HSE06+D3(BJ) gives ZrSn₃Te₄S₄ (P2/m) (remark: doubtful: it includes the strain energy of another functional's geometry) an excess enthalpy over a mechanical mixture of P2/m ZrSn₃S₈ and P2/m ZrSn₃Te₈ of 18.03 meV per atom.